Compound  Space group  Case  expt.  Theory  Remark  Result
perovskite CaZrS3  Pnma  -  -  HSE06  -  theoretical direct gap E_g^dir 2.03 eV
β-Li2TiO3  C2/c  -  -  HSE06  -  theoretical direct gap E_g^dir 4.96 eV
orthorhombic CsDyCdTe3  Cmcm  -  -  HSE06  4f levels left out  theoretical direct gap E_g^dir 2.26 eV
orthorhombic Ag2SeO4  Fddd  -  -  HSE06  -  theoretical direct gap E_g^dir 2.07 eV
triclinic Ga2Si3O8  P-1  spin polarisation off  -  r2SCANh  -  theoretical direct gap E_g^dir 5.08 eV; theoretical density 3.16 g/cm³
tetragonal Mn2TiO4  P4322  -  -  HSE06  -  theoretical direct gap E_g^dir 2.73 eV
monoclinic YbCuW2O8  P2/c  -  -  HSE06  -  theoretical direct gap E_g^dir 1.85 eV; theoretical density 8.27 g/cm³; signed distance to the hull of all other phases (positive above) 10 meV per atom
orthorhombic SrLu2O4  Cmcm  -  -  r²SCAN  -  theoretical direct gap E_g^dir 3.57 eV
trigonal MgZn4Te5  P3m1  -  -  HSE06  -  theoretical direct gap E_g^dir 2.29 eV
rhombohedral Mg2InCr3S8  R-3m  -  -  HSE06  -  theoretical direct gap E_g^dir 2.74 eV; theoretical electronic band gap E_g with SOC included 2.68 eV
orthorhombic HgZn3O4  Pmn21  -  -  HSE06  -  theoretical direct gap E_g^dir 1.23 eV; theoretical electronic band gap E_g with SOC included 1.22 eV
tetragonal ZrOTe  P4/nmm  -  -  HSE06  -  theoretical direct gap E_g^dir 1.57 eV
MgFeTi4O10  Amm2  -  -  r²SCAN  -  theoretical direct gap E_g^dir 0.49 eV
monoclinic Mg2CdZn2Te5  C2  -  -  HSE06  -  theoretical direct gap E_g^dir 2.44 eV; theoretical density 4.81 g/cm³; signed distance to the hull of all other phases (positive above) 10 meV per atom
monoclinic Ba2TiO4  P21/c  -  -  HSE06  -  theoretical direct gap E_g^dir 5.87 eV
α-SrTa2O6  -  -  band gap 4.4 eV (orthorhombic)  r2SCANh  -  theoretical direct gap E_g^dir 4.68 eV; theoretical electronic band gap E_g with SOC included 4.65 eV; theoretical density 7.68 g/cm³; signed distance to the hull of all other phases (positive above) -30 meV per atom